Simulation summary

crystal  space group  system  theory  remark  result
zinc-blende SiGe  F-43m  vacancy of Ge next to interstitial O, an ordered alloy, net spin 1 μB at charge -1 and 0 μB at charge -2  DFT (r2SCAN)  the same atoms are lower as another defect; such values missed their lab check  Franck–Condon shift dFC in charge state -1, from the geometry of charge state -2 0.12 eV; mean number of phonons emitted (Huang–Rhys factor) on relaxing in charge state -1 from the charge -2 geometry 8.6; energy of the effective phonon mode at charge -1, 1D configuration coordinate for the -1/-2 transition 14 meV; Franck–Condon shift dFC in charge state -2, from the geometry of charge state -1 0.13 eV; mean number of phonons emitted (Huang–Rhys factor) on relaxing in charge state -2 from the charge -1 geometry 8.9; energy of the effective phonon mode at charge -2, 1D configuration coordinate for the -1/-2 transition 15 meV
gaseous TiH2Br2  -  -  ωB97X-D3(BJ)  -  total dipole moment 0.24 D
bare monoclinic WO3(001)  -  ordered monolayer of the phosphonic acid C7H9O3P (R-PO(OH)2 → RPO3H* + H*, R = benzyl, H* on a surface anion)  BEEF-vdW on rev-vdW-DF2 geometries  this kind of calculation missed its lab check; at one density or more, protons moved, so the layer isn't quite the equation's product  optimal packing density in terms of energy per molecule, comparing 1.84 and 3.69 3.69 molecules/nm²
Ru2Si  Pnma  interstitial C next to a vacancy of Ru, vacancy on the 4c Ru site whose nearest neighbor is Si at 2.44 Å, in another hole beside the vacant site  r²SCAN + defect scattering theory  not checked against measurements; less reliable, as a host atom has left its site  Tr(Δρ0)/(3c) (c → 0) 68.8 μΩ cm per at.%; specific residual resistivity along the a axis (dilute limit) 95.8 μΩ cm per at.%; Δρ0,b/c in the dilute limit 37.7 μΩ cm per at.%; out-of-plane (c-axis) residual resistivity per at.%, dilute limit 73.0 μΩ cm per at.%
amorphous GaF3  -  ligand transfer F* + SiHCl(CH3)2 → Cl* + SiHF(CH3)2, which hands Cl to a top Ga atom (originally bonded to 5 F), 1.39 nm² cell  rev-vdW-DF2//r²SCAN+rVV10  r2SCAN+rVV10 missed its lab check on barriers; one site of one small amorphous model  activation energy from the adsorbed state 0.25 eV; energy of the TS referenced to the separated reactants -0.28 eV; energy barrier of the back reaction from the adsorbed products 0.89 eV
prereaction complex for gas-phase formation of SiHCl(OH)2 and HCl from SiHCl2OH and H2O by protonolysis  -  singlet  ωB97X-D3(BJ)  -  r_Si–Cl (bond cleaved in the reaction) 2.05 Å; Mayer bond order of the reaction's scissile Si–Cl bond 1.14; r_H–O (bond cleaved in the reaction) 0.97 Å; Mayer bond order of the reaction's scissile H–O bond 0.98; silicon–oxygen distance for the bond that the reaction forms 3.39 Å; Si-O Mayer bond order (bond formed by the reaction) 0.05
post-reaction complex of the ligand exchange WO(CH3)F3 + Al(CH3)3 → WO(CH3)2F2 + Al(CH3)2F in the gas phase  -  singlet  r²SCAN-D4//ωB97X-D3(BJ) (ωB97X-V for some structures)  not checked against measurements  relative enthalpy at 298 K (vs. separated reactants) -162.8 kJ mol⁻¹
interstitial hydrogen near the interface between amorphous HfO2 and monolayer MoS2  -  0.4 Å into the monolayer MoS2 from interface 2, bonded to 1 O at charge +1, bonded to 1 Hf at charge -1  HISS  one site in one model; a metastable level in HSE06; the same calculation in HSE06 missed its lab check  CTL (0/-1) referenced to the VBM of single-layer MoS2 2.05 eV